thermal ALD, film: CoAl, starting surface: CoAl(110), mixed Al/Co termination, pulse sequence: CoH(PF3)4, Al(C2H5)3, doses: 10 Pa for 2 s then 100 Pa for 10 s, with 5 s purges by a mean-field microkinetic model on RPBE//rev-vdW-DF2 (worse than guessing on published processes) (remark: this model missed its lab check; growth from the precursor alone may be false; no growth of CoAl, with solid C favoured; that may be false, as this functional puts deposition too far uphill) → net growth per cycle (GPC) of Al at 300 °C 0.00 atoms/nm²
thermal ALD of IrAl on Al/Ir-terminated IrAl(110) from IrF6, then Al(CH3)3, then H2, doses: 10 Pa for 2 s then 100 Pa for 10 s then 100 Pa for 10 s, with 5 s purges by a mean-field microkinetic model on r²SCAN+rVV10//rev-vdW-DF2 (worse than guessing on published processes) (remark: this model missed its lab check; some by-products' volatility is assumed; saturation is unsure, as dense layers rebuild the surface; self-limited growth, off the film's composition, with solid AlF3 favoured; not yet steady) → net growth per cycle (GPC) of Al at 300 °C 0.00 atoms/nm², net growth per cycle (GPC) of Ir at 300 °C 1.3 atoms/nm²
thermal ALD of CuAl2 on Al/Cu-terminated θ-CuAl2(101) from [CuCl]3, then Al(C2H5)3, doses: 10 Pa for 2 s then 100 Pa for 10 s, with 5 s purges by a mean-field microkinetic model on r²SCAN+rVV10//rev-vdW-DF2 (worse than guessing on published processes) (remark: this model missed its lab check; growth may be false or begin too cold, as the functionals may put it too far downhill; growth from the precursor alone may be false; saturation is unsure, as dense layers rebuild the surface; self-limited growth, off the film's composition, with solid C favoured) → net growth per cycle (GPC) of Al at 100 °C 0.00 atoms/nm², net growth per cycle (GPC) of Cu at 100 °C 8.0 atoms/nm², net growth per cycle (GPC) of Al at 200 °C 0.68 atoms/nm², net growth per cycle (GPC) of Cu at 200 °C 10 atoms/nm²
thermal ALD, film: RuAl, starting surface: RuAl(110), mixed Al/Ru termination, pulse sequence: RuO4, Al(C2H5)3, doses: 10 Pa for 2 s then 100 Pa for 10 s, with 5 s purges by a mean-field microkinetic model on RPBE//rev-vdW-DF2 (worse than guessing on published processes) (remark: this model missed its lab check; saturation is unsure, as dense layers rebuild the surface; no growth of RuAl, with solid Al2O3 favoured; that may be false, as this functional puts deposition too far uphill) → net growth per cycle (GPC) of Al at 400 °C 0.00 atoms/nm², net growth per cycle (GPC) of Ru at 400 °C 0.00 atoms/nm²